Cs2SiS3 [C2/m], -2.25% uniaxial strain along [010], other dimensions held; r2SCAN meta-GGA; strain energy Es: 2.049 meV per atom; uniaxial stress (tension positive): -0.905 GPa
NaAgF6 [R-3], +2% uniaxial strain along [1-100], other dimensions held; DFT-LDA; strain energy Es: 0.763 meV per atom; uniaxial stress (tension positive): 0.953 GPa
cubic zinc sulfide, +1% biaxial strain in the (111) plane; r2SCAN meta-GGA; strain energy Es: 1.749 meV per atom; mean in-plane stress σ∥ (positive = tensile): 1.542 GPa
rock-salt indium nitride, +0.5% uniaxial strain along [111]; r2SCAN meta-GGA; strain energy Es: 0.321 meV per atom; uniaxial stress (tension positive): 1.630 GPa
3R-silver indium oxide, +2.4% uniaxial strain along [1-100], other dimensions held; DFT-LDA; strain energy Es: 4.486 meV per atom; uniaxial stress (tension positive): 4.098 GPa
tetragonal potassium azide, -3% uniaxial strain along [100], other dimensions held; r²SCAN+D3(BJ); strain energy Es: 3.141 meV per atom; uniaxial stress (tension positive): -1.860 GPa
K2NiF4-type dicalcium silicate, +2.4% uniaxial strain along [110], other dimensions held; rigid-ion Morse (force field); strain energy Es: 6.349 meV per atom; uniaxial stress (tension positive): 7.419 GPa
Zn4S2SeTe [Pm], +1.6% uniaxial strain along [100]; r2SCAN meta-GGA; strain energy Es: 2.006 meV per atom; uniaxial stress (tension positive): 1.788 GPa
wurtzite InP [P63mc], -2.4% uniaxial strain along [11-20]; GFN1-xTB (tight binding); strain energy Es: 3.651 meV per atom; uniaxial stress (tension positive): -1.819 GPa
1T-HfS2 [P-3m1], +1% biaxial strain in the (0001) plane; r²SCAN+D3(BJ); strain energy Es: 2.300 meV per atom; mean in-plane stress σ∥ (positive = tensile): 1.750 GPa
NaIn3P2Te2 [P-4m2], -3% biaxial strain in the (001) plane; DFT (PBEsol); strain energy Es: 10.90 meV per atom; mean in-plane stress σ∥ (positive = tensile): -1.954 GPa
AgNCO [Cmcm], +1.6% biaxial strain in the (010) plane, other dimensions held; MACE-MPA-0+D3(BJ) (machine-learned potential); strain energy Es: 1.212 meV per atom; mean in-plane stress σ∥ (positive = tensile): 0.743 GPa
Sr4ZrPb3O12 [P-1], +1.6% biaxial strain in the (010) plane, other dimensions held; r2SCAN meta-GGA; strain energy Es: 6.850 meV per atom; mean in-plane stress σ∥ (positive = tensile): 4.563 GPa
Na2HgSiS4 [I-42m], -4.5% uniaxial strain along [110]; optPBE-vdW; strain energy Es: 9.377 meV per atom; uniaxial stress (tension positive): -2.599 GPa
RbGeSbBr6 [P312], -1% uniaxial strain along [0001]; MS-B86bl; strain energy Es: 0.113 meV per atom; uniaxial stress (tension positive): -0.069 GPa
chalcopyrite CdSnAs2 [I-42d], +3% uniaxial strain along [110], other dimensions held; DFT (PBEsol); strain energy Es: 6.954 meV per atom; uniaxial stress (tension positive): 2.594 GPa